When a 2D sheet of CdI2-type MgI2 in P-3m1 (3 layers) is calculated with DFT (LDA), the conduction band minimum below the vacuum level is 3.0 eV.
We ran revPBE on SiGeO4(100) in Cmmm (6.1 Å film) and found that its conduction band minimum below the vacuum level is 5.0 eV.
Experimentally, ZnSnP2 (chalcopyrite, I-42d) has an electron affinity of 4.25 eV. We ran DFT-PBE on chalcopyrite ZnSnP2(110) (7.9 Å film) and found that its conduction band minimum below the vacuum level is 4.4 eV.
When ZnO (wurtzite, P63mc) is measured, the electron affinity is 4.35 eV. We ran DFT-PBE on the (110) surface of rock-salt ZnO in Fm-3m (6.1 Å film) and found that its conduction band minimum below the vacuum level is 5.2 eV.
We ran r2SCAN+rVV10 on InAlP2(11-20) in R3m (4.0 Å film) and found that its conduction band minimum below the vacuum level is 3.6 eV.
When tetragonal GeO2(100) (6.6 Å film) is calculated with PBE+D3(BJ), the conduction band minimum below the vacuum level is 6.1 eV.
When InSc2BN4(010) in Cm (5.2 Å film) is calculated with DFT-PBE (remark: doubtful: the cells may differ in a second way, such as a distortion that only some of them made, so their differences needn't come from the stated change), the conduction band minimum below the vacuum level is 3.3 eV.
When a 2D sheet of ScSb3Se2Te4 is calculated with WC (remark: doubtful), the conduction band minimum below the vacuum level is 4.1 eV.
We ran HSE06@PBE on beta-NaS(11-20) (9.0 Å film) and found that its conduction band minimum below the vacuum level is 2.3 eV.
When Rb2BrI(110) in P4/mmm (17.7 Å film) is calculated with PBE+D4, the conduction band minimum below the vacuum level is 1.6 eV.
We ran DFT-PBE on SiGe(100) in Pmma (9.9 Å film, hydrogen-capped) and found that its conduction band minimum below the vacuum level is 3.4 eV.
When a sheet of SnPt2S2TeSe3 is calculated with LAK (remark: doubtful), the conduction band minimum below the vacuum level is 4.1 eV.